Computed values

Within mBEEF, the (100) surface of MoPtNi2 (I4/mmm) (3.7 Å film) is found to have an average DOS within approximately ±0.2 eV of the Fermi level of 1.432 states/eV per atom.
tetragonal TiZnBi(100) (I4/mmm, tetragonal) (film thickness 12.5 Å) was studied in DFT-LDA, where its average DOS within approximately ±0.2 eV of the Fermi level equals 0.838 states/eV per atom.
hexagonal LuIrSn(10-10) (P-62m, hexagonal) (film thickness 19.3 Å) was studied in BEEF-vdW (remark: doubtful), where its average DOS within approximately ±0.2 eV of the Fermi level equals 0.650 states/eV per atom.
Within HSE06 hybrid DFT, tetragonal BaSc4Al5(101) (P4/mmm, tetragonal) (film thickness 13.6 Å) is found to have an average DOS within approximately ±0.2 eV of the Fermi level of 0.455 states/eV per atom.
Within HSE06 hybrid DFT, the (110) surface of ScZrRuGa (P4mm) (6.9 Å film) is found to have an average DOS within approximately ±0.2 eV of the Fermi level of 0.664 states/eV per atom.
Within DFT (PBEsol), marcasite-type ruthenium dinitride(100) (film thickness 6.1 Å) is found to have an average DOS within approximately ±0.2 eV of the Fermi level of 0.874 states/eV per atom.
The (11-20) surface of SrAu2AgAl2 (P-3m1) (8.8 Å film) was studied in r2SCAN meta-GGA, where its average DOS within approximately ±0.2 eV of the Fermi level equals 0.479 states/eV per atom.
rhombohedral PdGaO2(10-10) (R-3m, rhombohedral) (film thickness 8.4 Å) was studied in HSE06 hybrid DFT, where its average DOS within approximately ±0.2 eV of the Fermi level equals 0.167 states/eV per atom.
Within r2SCAN+rVV10, Cu4Zn3Al2 (P-3m1) is found to have an average DOS within approximately ±0.2 eV of the Fermi level of 0.160 states/eV per atom.
Within DFT (PBEsol), a (110) film of WIr2Al (about 10 Å thick) is found to have an average DOS within approximately ±0.2 eV of the Fermi level of 0.660 states/eV per atom.
Within DFT-LDA, the (110) surface of FeNiZn2 (P4/mmm) (7.4 Å film) is found to have an average DOS within approximately ±0.2 eV of the Fermi level of 0.596 states/eV per atom, a spin polarization near the Fermi level of -35.61 % and a maximum spin magnetic moment on a single atom of 2.640 μB.
A (001) thin film of Pd2Au4In3 (around 8 Å in thickness, indices relative to the ordered structure's axes) was studied in DFT (PBEsol), where its average DOS within approximately ±0.2 eV of the Fermi level equals 0.351 states/eV per atom.
Within DFT (PBEsol), a (11-20) thin film of iridium monoboride (around 14 angstroms thick, outermost iridium swapped out for rhodium) is found to have an average DOS within approximately ±0.2 eV of the Fermi level of 0.475 states/eV per atom.
Within WC, monoclinic PdCo3SiGe3(010) (Cm, monoclinic) (film thickness 3.6 Å) is found to have an average DOS within approximately ±0.2 eV of the Fermi level of 0.614 states/eV per atom.
Within r2SCAN meta-GGA, tetragonal Pt3Ni(100) (I4/mmm, tetragonal) (film thickness 3.8 Å) (remark: doubtful) is found to have an average DOS within approximately ±0.2 eV of the Fermi level of 1.222 states/eV per atom.
Within DFT (PBEsol), the (010) surface of Ti3InN (C2/m) (6.2 Å film) is found to have an average DOS within approximately ±0.2 eV of the Fermi level of 0.994 states/eV per atom.